Computed values

r²SCAN+rVV10 predicts that melt-quenched amorphous GeTe4 (remark: a learned potential made the glass) has a mean Born charge of Ge of 2.12 e and a mean Born charge of Te of -0.53 e. r²SCAN+rVV10 gives amorphous Si55Al45 oxynitride with 31% N (remark: a learned potential made the glass) a mean Born charge of Al of 2.80 e, a mean Born charge of N of -2.19 e, a mean Born charge of O of -1.88 e and a mean Born charge of Si of 3.23 e.